Calculations on one H2 molecule in hydrogenated amorphous carbon with 36 atomic percent hydrogen (simulated as C96H54) (lowest-energy interstitial site of one cell, centre 2.67 Å from the nearest pristine host atom, shortest nonbonded contact H···H 2.69 Å, static configuration) with r2SCAN+rVV10 (remark: the glass is a bond-switching model) yield a highest harmonic frequency of the guest (host atoms fixed) of 4300 1/cm, a 2nd highest harmonic eigenfrequency of the guest with the glass immobilised of 290 1/cm, a guest harm. vib. freq. (3rd highest, glass fixed) of 240 1/cm, a harmonic wavenumber ν̃ of the 4th highest guest mode in a rigid glass matrix of 150 1/cm and a harmonic wavenumber ν̃ of the 5th highest guest mode in a rigid glass matrix of 120 1/cm.
With rev-vdW-DF2, we obtain for the Ir adatom on H/Ir(211) at a precoverage of 5.5 H per nm² (surface cell area 1.09 nm²) (remark: this method missed its lab check on clean surfaces) a formation energy against Ir(s) of 1.04 eV and a coverage-induced change in adsorption energy from the clean surface (positive if weaker) of 0.51 eV.
Calculations on the gas-phase reaction SeH(OMe) → Se + MeOH with ωB97M-V//PBE0-D3(BJ) (remark: not checked against measurements; the products need a change of spin) yield a Δ‡H at 298 K (one step) of 169.4 kJ/mol, a single-step Gibbs free energy barrier at 298 K and 1 bar of 171 kJ/mol, a single-step Gibbs free energy barrier at 500 K and 1 bar of 172 kJ/mol and a single-step Gibbs free energy barrier at 700 K and 1 bar of 174 kJ/mol.
With PBE0-D3(BJ)/SMD//B3LYP-D4, we obtain for the solution-phase oxidation by HO2⁻ of the Si–Si linkage in Si(OH)F2–SiH3 (a cluster mimicking silicon, with water as solvent) (3 additional explicit water molecules, 1 M etchant, stepwise oxidation) (remark: this method missed its lab check; the change with temperature is unreliable) a common logarithm of the transition-state theory (TST) rate per bond per second in 1 molar etchant at 80 °C of 7.7.
With r2SCAN-D4//ωB97X-D3(BJ), we obtain for the dissociative attachment process e + GaH2I → I + GaH2⁻ in the gas phase (remark: not checked against measurements) a thermochemical threshold Eth(0 K) of 2.17 eV.
With ωB97X-D3(BJ), we obtain for the prereaction adduct in the vapor-phase silylation RhCl(CO)2 + SiH4 → Rh(SiH3)(CO)2 + HCl (total electron spin 0) a Rh–Cl separation for the bond that undergoes scission in the reaction of 2.30 Å, a Rh-Cl MBO (bond broken on reaction) of 0.78, a H–Si separation for the bond that undergoes scission in the reaction of 1.78 Å, a H-Si MBO (bond broken on reaction) of 0.38, a distance between the Rh and Si atoms that become bonded in the reaction of 2.38 Å and a MBO(Rh–Si) for the bond formed during the reaction of 0.71.
With ωB97M-V/SMD//B3LYP-D4, we obtain for the first transition state in the aqueous cleavage of the Ge-S bond of Ge(OH)3-SGeH3 (a cluster model of sulfur-passivated germanium) by water (3 further explicit waters, in pure water, associative path; at this point: Ge-O forms and 2 H transfers) a Wiberg bond index of the Ge–S bond to the leaving group of 0.82, an IAO charge on the central Ge atom of 1.50 e, a q_IAO(leaving S) of -0.51 e and a Wiberg index of the developing Ge···O bond of 0.51.
With r2SCAN, we obtain for an O atom (bonded to 3 In and 1 Zn at 2.06 to 2.30 Å) in amorphous indium-zinc oxide (1:1 In:Zn) (pristine structure from quench run 3) (remark: such values missed their lab check; a learned potential made the glass) a ¹⁷O quadrupolar coupling constant C_Q of -2.83 MHz and a η (EFG) of 0.82.
With RPBE//r2SCAN+rVV10, we obtain for the reaction RuO3(OH)* + H2 → (RuO3(OH)·H2)* (with its H-H bond parted) on TiN(111), with a full layer of O in the places of the next N, and H on one O in three, carrying the product of O-H* + RuO4 → O* and (RuO4·H)* (0.93 nm² supercell) (remark: not checked against measurements; a structure isn't fully relaxed; other bonds change too; the path runs on past a lower product; the reference surface relaxed to a lower form) a ΔE, separated reactants → adsorbed products, annealed surface of -0.29 eV.
Calculations on LiCu2Sn (P63/mmc) (r2SCAN structure) with HSE06 + Boltzmann transport with a constant relaxation time (remark: the same calculation in r2SCAN missed its lab check on Hall coefficients for a constant mean free path) yield an ordinary Hall coefficient R0 at 295 K in a weak field parallel to a (negative for electron-like carriers) of 1.94 ×10⁻¹⁰ m³/C, a low-field ordinary Hall coefficient RH at 295 K for B ∥ c of 3.63 ×10⁻¹⁰ m³/C and an ordinary RH at 295 K (low-field limit, directional average, negative if electron-like) of 2.51 ×10⁻¹⁰ m³/C.
With ωB97M-V//ωB97X-D3(BJ), we obtain for the InCl3⁺ + InCl3⁻ ion-pair channel in electron collisions with gas-phase [InCl3]2 (remark: not checked against measurements) a thermochemical threshold Eth(0 K) of 9.89 eV.
With RPBE on rescaled r2SCAN geometries, we obtain for an extra O atom in amorphous Ta50C25N25 (in one cell, at the highest saddle of the easiest endless path, with nearby atoms Ta 1.94, Ta 2.16, Ta 2.17 Å away, without zero-point energy) (remark: not checked against measurements; for H in metallic glasses such barriers are mostly above the measured ones; a learned potential made the glass) a permeation activation energy (per atom, referenced to gas-phase triplet O2) of -1.23 eV.
Calculations on the reaction C4H9S* + H2 → BuSH + H* at a full inhibitor layer of butanethiol (bound by BuSH + OH* → C4H9S* + H2O; 3.1 per nm²) on amorphous Ta2O5 with 4.7 OH per nm² (1.27 nm² cell, gas at 10 Pa) with transition-state theory on ωB97M-V//r2SCAN+rVV10 (remark: r2SCAN+rVV10 missed its lab check on layers' densities and losses; one patch of a glass that a learned potential made; the slab has a lower form) yield an activation energy of the reaction from the adsorbed state, from the local Arrhenius slope at 250 °C of 1.27 eV, a log k (base 10, k in s⁻¹) for the surface reaction from the adsorbed state at 250 °C of -1.3, a log10 kr (reverse reaction, kr in s⁻¹) at 250 °C of 6.9, an activation energy from the local Arrhenius slope for gaseous product desorption at 250 °C of 0.78 eV, a log10 k in s⁻¹ for the product desorption step at 250 °C of 10.4 and a log10 of the reaction probability at 250 °C of -14.8.
Calculations on carbon in an interstitial position (C_i) in tetragonal lead titanate (No. 99) with HSE06 (remark: a lower state may be missing; the host's gap is unsure; this method missed its lab check) yield a transition level (0/4+) above Ev of 2.23 eV, a transition level (0/4+) below Ec of 0.91 eV, an acceptor level (-/0) above Ev of 2.26 eV, an acceptor level (-/0) below Ec of 0.88 eV, a double acceptor level (2-/-) above Ev of 2.51 eV and a double acceptor level (2-/-) below Ec of 0.63 eV.
With harmonic transition-state theory on rev-vdW-DF2, we obtain for the reaction BH* → B* + H* on Rh(111) precovered with 13.9 F per nm² (1.01 nm² cell) (remark: this method missed its lab check on clean surfaces' barriers; an adsorbed atom has sunk below the surface; only an estimate, as no saddle converged) a 300 °C reverse rate constant per site at unit coverages, log10(k/s⁻¹) of 8.3.
With ωB97X-D3(BJ), we obtain for gaseous PdCp(NH2)⁺ (doublet, cation of: amido(cyclopentadienyl)palladium) a zero-point energy of 2.961 eV.
Calculations on an O vacancy with added Cl near the interface of amorphous SiO2 on amorphous InGaZnO4 (model 2) (6.6 Å into the amorphous InGaZnO4 from interface 1) with r2SCAN (remark: one site in one model; not checked against measurements) yield an E_bind of Cl (isolated-atom reference, positive = stable against loss of the atom), same charge +1 with and without the atom of 4.31 eV and a Cl binding energy with EF at the conduction band edge of a-InGaZnO4 (free-atom reference, positive = bound) of 3.92 eV.
Calculations on S-decorated O vacancy near the interface of amorphous Al2O3 on amorphous InGa3Zn2O8 (0.7 Å deep in a-Al2O3, measured from interface 1) with r2SCAN (remark: one site in one model; one charge is only metastable; includes a wider rearrangement of the stack; an unsure charge correction; its depth differs with its charge; the same calculation in HSE06 missed its lab check) yield a (+2/+1) charge transition level above the VBM of amorphous InGa3Zn2O8 of 3.24 eV.
Calculations on a random distribution of Lu on the Al sublattice of Al2Lu (No. 227) (concentration 9% on the aluminum sublattice, 5.9 per 100 sites overall, frozen ions, orientationally averaged) with r2SCAN + Kubo-Greenwood on PBEsol geometries (remark: not checked against measurements) yield a residual (zero-temperature) resistivity of 126 uOhm cm and a ρ_res/c (c = defect concentration) of 21 μΩ cm per % of sites.
With r2SCAN, we obtain for BaAlGe (P-6m2) (r2SCAN structure) (remark: the lattice has imaginary phonons at 295 K in one or more functionals) a resistivity–mean free path product for transport along a, constant-λ approximation of 18.2 ×10⁻¹⁶ Ω m², a c-axis ρ₀λ figure of merit in the constant-mean-free-path approximation of 42.3 ×10⁻¹⁶ Ω m² and a ρλ (constant λ, from direction-averaged σ) of 22.5 ×10⁻¹⁶ Ω m².
With rev-vdW-DF2, we obtain for Al(CH3)2* dissociation into Al(CH3)* and CH3* on the Al/Ir-terminated IrAl(110) surface an Al–C distance in the transition state, breaking bond of 3.54 Å, a magnitude of the imaginary frequency at the transition state in the rigid-slab approximation of 173 1/cm, a q_Bader(ads) at the TS of 0.85 e and a ZPVE correction to the forward barrier height of -0.07 eV.
With HISS, we obtain for an N vacancy near the interface of Si3N4 on the polar faces of GaN (5.3 Å deep in a-Si3N4 on N-face GaN (000-1), interface 2, 3 Si neighbours, Fermi level at the GaN valence-band maximum, chemical potential from the N2 molecule) (remark: one site in one model; includes a wider rearrangement of the stack; not checked against measurements) a ΔEf, charge state +2 of -0.86 eV.
Calculations on the gas-phase reaction RhCl3 + HCOOH → Rh(HCOO)Cl2 + HCl with transition-state theory with Eckart tunneling on PBE0-D3(BJ)//ωB97X-D3(BJ) (remark: the same calculation in ωB97M-V missed its lab check on rates; a ground state's spin is unsure; needs a change of spin, so may be far slower; overstated, as the saddle lies below the reactants) yield a decadic logarithm of the infinite-pressure rate coefficient in cm³ s⁻¹ molecule⁻¹ for the singlet route at 100 °C of -12.7, a decadic logarithm of the infinite-pressure rate coefficient in cm³ s⁻¹ molecule⁻¹ for the singlet route at 200 °C of -13.1, a decadic logarithm of the infinite-pressure rate coefficient in cm³ s⁻¹ molecule⁻¹ for the singlet route at 300 °C of -13.3 and a decadic logarithm of the infinite-pressure rate coefficient in cm³ s⁻¹ molecule⁻¹ for the singlet route at 400 °C of -13.4.
Calculations on IrCp adsorbed on Si-terminated IrSi(011) (axes b < a < c) with rev-vdW-DF2 (remark: this method missed its lab check) yield a formation energy relative to Ir(s), CH4(g) and H2(g) of 4.77 eV.